When thermal ALD of NbSi2 on Si-terminated NbSi2(10-12) from NbCp(CO)4, then SiH4, then H2 (doses: 10 Pa for 2 s then 100 Pa for 10 s then 100 Pa for 10 s, with 5 s purges) is calculated with a mean-field microkinetic model on r2SCAN+rVV10//rev-vdW-DF2 (worse than guessing on published processes) (remark: this model missed its lab check; the model has no sink for the precursor's carbon, so any that stays limits growth; saturation is unsure, as dense layers rebuild the surface; no growth of NbSi2, with solid SiC favoured; that may be false, as this functional puts deposition too far uphill), the net GPC (Nb, 200 °C) is 0.00 atoms/nm², the net GPC (Si, 200 °C) is 0.00 atoms/nm², the net GPC (Nb, 300 °C) is 0.00 atoms/nm², the net GPC (Si, 300 °C) is 0.00 atoms/nm², the net GPC (Nb, 400 °C) is 0.00 atoms/nm² and the net GPC (Si, 400 °C) is 0.00 atoms/nm².